{"compound": "m-phase ZrO2 (P21/c) containing gallium at 9.38% and vanadium at 9.38% of all cations", "system": "relaxed lattice parameters and positions (zero stress), one Zr26Ga3V3O64 SQS, no configurational averaging", "method": "r2SCAN+rVV10", "remark": "not checked against measurements", "ε_∞ (mean)": 5.06}
{"compound": "low quartz (SiO2)", "system": "Zr–Hf defect pair (Zr(Si)–Hf(Si)), charge +1, spin 1/2, about C1 symmetry, nucleus: Zr with 6 O at 1.90 to 2.82 Å, part of the defect, 2.19 Å from the atom with the most spin", "method": "PBEsol on HSE06 geometries", "remark": "the isotropic part lacks core polarization", "axial hyperfine parameter b of ⁹¹Zr (defined by A∥ = a + 2b) [MHz]": -0.17}
{"compound": "H:Si(100)-2×1 with both atoms of every dimer singly terminated", "system": "reaction Si-H* + Mg(EtCp)2 → Si-Mg(EtCp)* + EtCpH (ligand exchange on a hydrogen-ended surface), calculated in a cell of 1.18 square nanometers", "method": "HSE06-D3(BJ)//r2SCAN+rVV10 with a ωB97M-V cluster correction", "remark": "not checked against measurements", "adsorption energy E_ads of the reactant (negative = exothermic) [eV]": -0.81, "reaction energy from separated reactants to separated products [eV]": 0.45, "reaction energy from isolated reactants to adsorbed products (before desorption) [eV]": -0.16, "E_des of the gas-phase product [eV]": 0.61}
{"compound": "clean Ge(001)-(2×1) surface", "system": "reaction SnCl2(g) → SnCl2* (addition to dangling bonds; the Sn atom bridges the two sites) at the two atoms of one dimer (bare Ge and bare Ge), cell cross-section 2.56 nm² parallel to the surface", "method": "r2SCAN+rVV10", "zero-point vibrational energy (ZPVE) correction to the reaction energy of the product relative to the separated reactants [eV]": 0.03}
{"compound": "hexagonal MoSi2(10-11) surface (Si-terminated) containing one H-on-Mo point defect at a depth of 4.6 Å", "system": "H relaxed to one side of the vacancy, including the energy of vacancy formation", "method": "r2SCAN+rVV10 on rescaled rev-vdW-DF2 geometries", "remark": "the same calculation in rev-vdW-DF2 missed its lab check on pure metals", "energy to substitute H for Mo, with H from ½ H2(g) and Mo returned to Mo(s) [eV]": 3.72}
{"compound": "the gas-phase reaction Sc(OMe)3 + NH3 → Sc(NH2)(OMe)2 + MeOH", "method": "transition-state theory on ωB97M-V//PBE0-D3(BJ)", "remark": "not checked against measurements; the saddle lies below the separated products; the reactants first form a complex; the barrier from the reactants' complex may be much higher", "decadic logarithm of the rate per molecule (s⁻¹) at T = 200 °C with 100 Pa of the co-reactant": 0.0}
{"compound": "CO2 adsorbed at the fluorinated (10-10) face of wurtzite ZnO, 11.9 F per square nanometre", "system": "associative (non-dissociative) adsorption at 0.75 nm⁻²", "method": "r2SCAN+rVV10", "remark": "the surface is metastable, as it has a lower form", "surface distortion energy [eV]": 0.10, "adsorbate strain energy (distortion/interaction analysis) [eV]": 0.01, "E_int between the deformed adsorbate and surface [eV]": -0.50, "nonlocal correlation contribution to the adsorption energy (dispersion) [eV]": -0.18, "zero-point vibrational energy difference upon adsorption [eV]": 0.02, "maximum harmonic frequency of the adsorbate [cm^-1]": 2409}
{"compound": "pristine (0001) facet of α-phase Al2O3", "system": "surface Al atom (bonded to 5 O; 1.5 Å below the adsorbate-free surface's top heavy atom) beside the adsorbed product of the step BCl3 → BCl2* + Cl*, at a coverage of 0.73/nm²", "method": "HSE06 ΔSCF on r2SCAN+rVV10 geometries", "remark": "its lab check passed, but had no case like this; its calibration, in a metal, may not carry over; the product may have lower forms", "Al 2p3/2 binding energy (referenced to the vacuum level of the adsorbate-free surface, calibrated to one measured line) [eV]": 78.71}
{"compound": "monoclinic ZrO2", "space_group": "P21/c", "system": "Ca on Zr's site next to a vacancy of O, charge -1, spin 1/2, on the O site with 3 Zr at a mean 2.09 Å, about C1 symmetry, nucleus: O with 3 Zr at 2.09 to 2.26 Å and 1 Ca at 2.34 Å, 4.54 Å from the atom with the most spin", "method": "r2SCAN on HSE06 geometries", "e²qQ/h for ¹⁷O [MHz]": 1.77, "N↑ − N↓ in the atom's Voronoi cell [electrons]": 0.036}
{"compound": "RuHF4 adsorbed on the Al/Ru termination of RuAl(110)", "method": "RPBE//rev-vdW-DF2", "remark": "the same calculation in rev-vdW-DF2 missed its lab check", "formation energy relative to Ru(s), HF(g) and H2(g) [eV]": -0.02}
{"compound": "gaseous TaMe2", "system": "name: dimethyltantalum", "method": "binary-encounter-Bethe (BEB) theory on G0W0 levels//ωB97X-D3(BJ)", "remark": "not checked against measurements", "peak electron-impact TICS [Å²]": 14.0, "electron energy at the ionization cross section maximum [eV]": 60}
{"compound": "bare (001) surface of C54-TiSi2", "system": "reacted CF2 (split into CF (on Si and Ti) and F (on Ti)), at a coverage of 0.64/nm²", "method": "r2SCAN on r2SCAN+rVV10 geometries", "remark": "the thin slab distorts; the surface is metastable, as it has a lower form; other products may be lower", "post-adsorption work function φ [eV]": 4.23}
{"compound": "clean W(110)", "system": "Cl atom (bonded to Si, and to W of the surface; one of 2 alike) of intact adsorbed Si(nPr)Cl3, at a coverage of 0.88/nm²", "method": "PBEsol ΔSCF on r2SCAN+rVV10 geometries", "remark": "its lab check passed, but had no case like this; at best metastable, as a reacted form is lower", "binding energy of the Cl 2p3/2 photoemission line (zero at the Fermi level, calibrated using one measured line) [eV]": 200.40}
{"compound": "gaseous OsH3", "system": "name: osmium trihydride", "method": "binary-encounter-Bethe (BEB) theory on G0W0 levels//ωB97X-D3(BJ)", "remark": "not checked against measurements", "total EI cross section (70 eV) [Å²]": 8.96, "total EI cross section (100 eV) [Å²]": 8.48, "total EI cross section (200 eV) [Å²]": 6.56, "total EI cross section (500 eV) [Å²]": 3.79, "total EI cross section (1000 eV) [Å²]": 2.29}
{"compound": "cubic Y2O3", "space_group": "Ia-3", "system": "Al–Al defect pair (Al(Y)–Al(Y)), charge -1, spin 1/2, on the Y site with 6 O at a mean 2.28 Å and the Y site with 6 O at a mean 2.28 Å, about C1 symmetry, nucleus: Y with 6 O at 2.23 to 2.39 Å, 3.76 Å from the atom with the most spin", "method": "PBEsol on HSE06 geometries", "N↑ − N↓ in the atom's Voronoi cell [electrons]": 0.161}
{"compound": "bare rutile SnO2(110)", "system": "ordered monolayer of the phosphonic acid C7H9O3P (R-PO(OH)2 → RPO3H* + H*, R = benzyl, H* on a surface anion), 3.11 molecules per nm², 2 per cell", "method": "rev-vdW-DF2", "remark": "this kind of calculation missed its lab check; sensitive to the slab's thickness; such changes were mostly too negative; a proton has passed between the heads, so the equation gives their average form", "ΔΦ (vacuum level shift, no band bending) [eV]": -1.54}